First-principles data

| crystal | system | theory | remark | mean bond distance of the stretching bonds [Å] |
|---|---|---|---|---|
| OH-terminated α-cristobalite SiO2(101) with 4.9 single Si-OH groups per nm² | band of the O-H stretch of OH bonded to Si (one mode per cell) at the reacting site after the step O-H* + SiMe3(OEt) → O-SiMe2(OEt)* + CH4, 1.6 nm² cell | GGA-PBEsol | the product may have lower forms | 0.977 |